DFT results

Formula, Space group, Functional, Result
TiIr, Cmcm, SevenNet-l3i5 (machine-learned potential), Voigt–Reuss–Hill shear modulus 39.65 GPa; polycrystalline Young's modulus (Hill) 112.4 GPa; isotropic Poisson ratio (VRH) 0.418; polycrystalline P-wave velocity 4.615 km s⁻¹; vt (polycrystal) 1.736 km s⁻¹; elastic Debye temperature θD 237.0 K
In3PAs2, P-3m1, MACE-MPA-0 (machine-learned potential), Voigt–Reuss–Hill shear modulus 28.69 GPa; polycrystalline Young's modulus (Hill) 75.40 GPa; elastic stiffness c11 104.7 GPa; elastic stiffness c12 46.97 GPa; elastic stiffness c13 52.56 GPa; elastic stiffness c33 95.11 GPa
RuPdSi4, R-3m, PET-MAD-S 1.6 (machine-learned potential), Voigt–Reuss–Hill shear modulus 14.78 GPa; polycrystalline Young's modulus (Hill) 42.89 GPa; elastic stiffness c11 172.9 GPa; elastic stiffness c12 132.5 GPa; elastic stiffness c13 127.3 GPa; elastic stiffness c33 191.7 GPa
Cd2STe, I-42d, HSE06, Voigt–Reuss–Hill shear modulus 16.46 GPa; polycrystalline Young's modulus (Hill) 44.35 GPa; elastic stiffness c11 61.36 GPa; elastic stiffness c12 41.73 GPa; elastic stiffness c13 42.16 GPa; elastic stiffness c33 61.05 GPa
CrMoFe, Cmmm, MACE-MPA-0 (machine-learned potential), Voigt–Reuss–Hill shear modulus 96.40 GPa; polycrystalline Young's modulus (Hill) 251.7 GPa; maximum phonon frequency at Γ (simulation cell) 251.6 1/cm; isotropic Poisson ratio (VRH) 0.306; polycrystalline P-wave velocity 6.335 km s⁻¹; vt (polycrystal) 3.352 km s⁻¹
Mg3CdZn4O8, C2, SevenNet-0 (machine-learned potential), Voigt–Reuss–Hill shear modulus 32.18 GPa; polycrystalline Young's modulus (Hill) 87.97 GPa; isotropic Poisson ratio (VRH) 0.367
Ni8CuAu2, C2/m, PET-OMat-S (machine-learned potential), Voigt–Reuss–Hill shear modulus 62.53 GPa; polycrystalline Young's modulus (Hill) 168.3 GPa; maximum phonon frequency at Γ (simulation cell) 254.3 1/cm; ΔE_mix vs. C2/m Ni8Cu3 and C2/m Ni8Au3 -5.446 meV/atom; isotropic Poisson ratio (VRH) 0.346; polycrystalline P-wave velocity 4.804 km s⁻¹
Fe4Pt4Ni, I4/mmm, EAM (force field), Voigt–Reuss–Hill shear modulus 50.66 GPa; polycrystalline Young's modulus (Hill) 140.3 GPa; elastic stiffness c11 295.8 GPa; elastic stiffness c12 124.7 GPa; elastic stiffness c13 184.2 GPa; elastic stiffness c33 242.2 GPa
Hg8Se3STe4, C2, MACE-MPA-0 (machine-learned potential), Voigt–Reuss–Hill shear modulus 13.61 GPa; polycrystalline Young's modulus (Hill) 36.41 GPa; maximum phonon frequency at Γ (simulation cell) 205.7 1/cm; ΔE_mix vs. I-42d Hg2SeTe and I-42d Hg2STe -0.221 meV/atom; isotropic Poisson ratio (VRH) 0.338; polycrystalline P-wave velocity 2.743 km s⁻¹
Mo3PtSe2S2Te4, Cm, PET-MAD-S 1.6 (machine-learned potential), Voigt–Reuss–Hill shear modulus 31.44 GPa; polycrystalline Young's modulus (Hill) 81.02 GPa; maximum phonon frequency at Γ (simulation cell) 415.3 1/cm; ΔE_mix vs. R3m Mo3PtS4Te4 and R3m Mo3PtSe4Te4 3.465 meV/atom; isotropic Poisson ratio (VRH) 0.288; polycrystalline P-wave velocity 3.784 km s⁻¹
IrAlO4, Cmmm, MACE-MPA-0 (machine-learned potential), Voigt–Reuss–Hill shear modulus 61.91 GPa; polycrystalline Young's modulus (Hill) 166.0 GPa; isotropic Poisson ratio (VRH) 0.341; polycrystalline P-wave velocity 5.759 km s⁻¹; vt (polycrystal) 2.833 km s⁻¹; elastic Debye temperature θD 437.3 K
CoPt3Ni3, R3m, EAM (force field), Voigt–Reuss–Hill shear modulus 60.35 GPa; polycrystalline Young's modulus (Hill) 164.0 GPa; elastic stiffness c11 290.8 GPa; elastic stiffness c12 160.0 GPa; elastic stiffness c13 137.4 GPa; elastic stiffness c33 292.0 GPa